Calculated properties

hybrid DFT (HSE06) predicts that NaCl-type scandium phosphide (remark: without LO-TO splitting) has a top zone-centre optical mode of 301 1/cm.
MACE-MPA-0 (machine-learned potential) predicts that Ni<sub>7</sub>PdIn<sub>4</sub> (P-6m2) (remark: without LO-TO splitting) has a top zone-centre optical mode of 234 1/cm.
MACE-MPA-0 (machine-learned potential) gives YLuIn<sub>2</sub>O<sub>6</sub> (P-3m1) (remark: without LO-TO splitting) a top zone-centre optical mode of 607 1/cm.
DFT (PBEsol) predicts that NbNi<sub>2</sub>Fe (P4/mmm) (remark: without LO-TO splitting) has a top zone-centre optical mode of 267 1/cm.
DFT (PBEsol) gives Nb<sub>8</sub>Au (I4/mmm) (remark: without LO-TO splitting) a top zone-centre optical mode of 234 1/cm.
MACE-MPA-0 (machine-learned potential) gives CaCdMn<sub>8</sub>As<sub>4</sub> (P2/m) (remark: doubtful: it relaxed to a cell whose proportions differ from the given one's by over 8%; without LO-TO splitting) a top zone-centre optical mode of 261 1/cm.
GFN1-xTB (tight binding) gives ordered Ga<sub>0.8</sub>Al<sub>0.2</sub>As (I-4) (+0.5% biaxial strain in the (001) plane) (remark: without LO-TO splitting) a top zone-centre optical mode of 314 1/cm.
MACE-MPA-0 (machine-learned potential) gives Zr2Hf2S7Se (Cm) (remark: without LO-TO splitting) a top zone-centre optical mode of 313 1/cm.